Task: estimate the HSE06 result for ZrNb2O6 (P42/mnm).
Answer: E (HSE06) 260 GPa, elastic shear modulus μ at the HSE06 level 99 GPa and B 238 GPa

Q: What does HSE06 give for triclinic Ni₆CoMn₈O₂₃F (P1, triclinic)?
A: The E (HSE06) is 297 GPa, the elastic shear modulus μ at the HSE06 level is 117 GPa, the HSE06 bulk modulus is 215 GPa and the maximum directional Young's modulus is 320 GPa.

Task: estimate the HSE06 result for trigonal BiPaNpO₆ (P3m1, trigonal).
Answer: E (HSE06) 195 GPa, elastic shear modulus μ at the HSE06 level 74 GPa, HSE06 bulk modulus 190 GPa and longitudinal acoustic impedance ρv_L 55.0 MRayl

Task: estimate the HSE06 result for tetragonal PtZr₂O₆ (P4₂/mnm, tetragonal).
Answer: E (HSE06) 245 GPa, elastic shear modulus μ at the HSE06 level 92 GPa and B 233 GPa